When RbY2TlSe4 (P-6m2) (+2% biaxial strain in the (11-20) plane) is calculated with MACE-MPA-0 (machine-learned potential), the E(ε) − E(0) is 5.391 meV/atom and the mean biaxial stress (tension positive) is 1.379 GPa.
We ran MACE-MPA-0 (machine-learned potential) on CuFeBr2I2 (P1) (+1% biaxial strain in the (001) plane) and found that its E(ε) − E(0) is 0.140 meV/atom and its mean biaxial stress (tension positive) is 0.062 GPa.
When scheelite-type CaMoO4 (I41/a) (+1.6% biaxial strain in the (100) plane) is calculated with SevenNet-0 (machine-learned potential), the E(ε) − E(0) is 2.391 meV/atom and the mean biaxial stress (tension positive) is 1.725 GPa.
We ran MACE-MPA-0 (machine-learned potential) on CrN (I4/mmm) (-1% strain applied along the [100] axis) and found that its E(ε) − E(0) is 0.101 meV/atom and its uniaxial stress σ (positive in tension) is -0.402 GPa.
When IrCo₅Ni (Cmmm) (+1% (100) biaxial strain) is calculated with MACE-MPA-0 (machine-learned potential), the E(ε) − E(0) is 2.148 meV/atom and the mean biaxial stress (tension positive) is 2.883 GPa.
When Ti₂HfVN₄ (R3m) (-1.5% (0001) biaxial strain) is calculated with MACE-MPA-0 (machine-learned potential), the E(ε) − E(0) is 5.505 meV/atom and the mean biaxial stress (tension positive) is -5.906 GPa.
We ran PBEsol on AgAu2Pb (Cmc21) (-0.75% biaxial strain in the (100) plane) and found that its E(ε) − E(0) is 0.529 meV/atom and its mean biaxial stress (tension positive) is -0.220 GPa.
When RbPbCl3 (R-3) (+1.6% biaxial strain in the (11-20) plane) is calculated with PBEsol, the E(ε) − E(0) is 0.792 meV/atom and the mean biaxial stress (tension positive) is 0.227 GPa.
When In₃AsS₃ (Cm) (ε_biax = -2.25% in the (010) plane, all other strains zero) is calculated with r2SCAN, the E(ε) − E(0) is 6.981 meV/atom and the mean biaxial stress (tension positive) is -1.779 GPa.
We ran PBEsol on Pb6CdS7 (I4/mmm) (+1% biaxial strain in the (001) plane) and found that its E(ε) − E(0) is 2.091 meV/atom and its mean biaxial stress (tension positive) is 1.402 GPa.
When HfPtNi4 (F-43m) (+2.25% shear strain between [001] and [110]) is calculated with PET-OMAD-S (machine-learned potential), the E(ε) − E(0) is 1.992 meV/atom and the shearing stress (τ) is 2.329 GPa.
When Ga4Al2PSb5 (P3m1) (+2.25% uniaxial strain along [1-100], other dimensions held) is calculated with r2SCAN, the E(ε) − E(0) is 4.525 meV/atom and the uniaxial stress σ (positive in tension) is 2.345 GPa.
We ran PET-OMat-S (machine-learned potential) on Sc₄CoCu₂Ga (R-3m) (+1.2% (10-10) biaxial strain) and found that its E(ε) − E(0) is 2.227 meV/atom and its mean biaxial stress (tension positive) is 1.724 GPa.
We ran MACE-MPA-0 (machine-learned potential) on trirutile Ta₂VO₆ (+1% (100) biaxial strain) (remark: not the ground state) and found that its E(ε) − E(0) is 1.720 meV/atom and its mean biaxial stress (tension positive) is 2.327 GPa.
We ran PET-OMat-S (machine-learned potential) on LaZn3Al (I4mm) (+1.6% uniaxial strain along [110], other dimensions held) and found that its E(ε) − E(0) is 1.646 meV/atom and its uniaxial stress σ (positive in tension) is 1.611 GPa.
When A-type Y2O3 (P-3m1) (-1% uniaxial strain along [11-20]) is calculated with PET-OMat-S+D3(BJ) (machine-learned potential), the E(ε) − E(0) is 0.301 meV/atom and the uniaxial stress σ (positive in tension) is -0.717 GPa.
When Ga₃BP₂Sb₂ (Cm) (applied [100]–[010] shear of +3%) is calculated with SevenNet-l3i5 (machine-learned potential), the E(ε) − E(0) is 1.918 meV/atom and the shearing stress (τ) is 0.929 GPa.
We ran EAM (force field) on ZrPt₆Ag (P4/mmm) (-1.2% (001) biaxial strain) and found that its E(ε) − E(0) is 1.576 meV/atom and its mean biaxial stress (tension positive) is -1.361 GPa.
When cubic perovskite BaZrO₃ (-1% (110) biaxial strain) is calculated with TM, the E(ε) − E(0) is 3.282 meV/atom and the mean biaxial stress (tension positive) is -3.324 GPa.
When W₂TiMoS₈ (P3m1) (+1.6% (0001) biaxial strain) is calculated with rev-vdW-DF2, the E(ε) − E(0) is 7.446 meV/atom and the mean biaxial stress (tension positive) is 3.990 GPa.
We ran PBEsol on AgCd₂GaSe₄ (Cm) (+2% (010) biaxial strain) and found that its E(ε) − E(0) is 4.488 meV/atom and its mean biaxial stress (tension positive) is 1.473 GPa.
When Si₅S₆ (C2/m) (+1.6% strain applied along the [100] axis) is calculated with PET-OMAD-S (machine-learned potential), the E(ε) − E(0) is 1.023 meV/atom and the uniaxial stress σ (positive in tension) is 1.181 GPa.
When Ni3Sb2 (Ibam) (+2% biaxial strain in the (001) plane, other dimensions held) is calculated with SevenNet-0 (machine-learned potential), the E(ε) − E(0) is 9.426 meV/atom and the mean biaxial stress (tension positive) is 4.415 GPa.
When ordered Sc₀.₇₅In₀.₂₅N (Pm-3m) (+1% (001) biaxial strain) is calculated with LAK, the E(ε) − E(0) is 2.660 meV/atom and the mean biaxial stress (tension positive) is 3.699 GPa.